{"compound": "CdIn₂GeO₆", "space_group": "No. 148", "system": "keeping the CdIn₂SiO₆ lattice", "method": "HSE", "calculated smallest direct gap [eV]": 2.924}
{"compound": "Sr₂RuAlO₆", "space_group": "No. 225", "method": "HSE12s", "remark": "not the ground state", "shear modulus (Hill average) [GPa]": 121.3, "Young's modulus (Hill average) [GPa]": 302.1, "elastic constant C11 [GPa]": 333.6, "elastic constant C12 [GPa]": 129.7, "elastic constant C44 [GPa]": 136.2, "largest spin moment on one atom [μB]": 1.863}
{"compound": "ordered W₀.₅Mo₀.₅Al", "space_group": "No. 47", "method": "GGA-PBEsol", "volume [Å³ per atom]": 15.1}
{"compound": "Y2GaSi2", "space_group": "Immm", "method": "r²SCAN", "density of states within about 0.2 eV of the Fermi level [states/eV per atom]": 0.453, "Drude plasma energy (mean over directions) [eV]": 4.383, "resistivity times mean free path, ρλ (mean over directions) [10⁻¹⁶ Ω m²]": 16.14}
{"compound": "AgIn₂S₃I", "space_group": "No. 8", "method": "TASK", "mean electron effective mass [electron masses]": 0.30}
{"compound": "Al₆P₅As", "space_group": "No. 115", "method": "GGA-PBEsol", "bulk modulus [GPa]": 84}
{"compound": "Ti4AuC2S", "space_group": "P-6m2", "method": "MACE-MPA-0 (machine-learned potential)", "shear modulus (Hill average) [GPa]": 65.94, "Young's modulus (Hill average) [GPa]": 170.9, "elastic constant C11 [GPa]": 275.6, "elastic constant C12 [GPa]": 86.22, "elastic constant C13 [GPa]": 89.20, "elastic constant C33 [GPa]": 190.6}
{"compound": "MgYNS", "space_group": "No. 123", "method": "r²SCAN", "lowest optical phonon at the zone centre (negative if imaginary) [cm⁻¹]": -245.3}
{"compound": "AgNaSn₂Cl₆", "space_group": "No. 146", "method": "r²SCAN", "formation energy [eV per atom]": -1.22}
{"compound": "Mg2AuN", "space_group": "R3m", "method": "HSE", "remark": "doubtful: it includes the strain energy of another functional's geometry", "formation energy [eV per atom]": -0.59}
{"compound": "Rh3CoGa2", "space_group": "P-3m1", "method": "MN15-L", "net magnetic moment [μB per atom]": 0.49}
{"compound": "Li₂AgIrCl₆", "space_group": "No. 164", "method": "PET-OMat-S (machine-learned potential)", "lowest optical phonon at the zone centre (negative if imaginary) [cm⁻¹]": -54.07}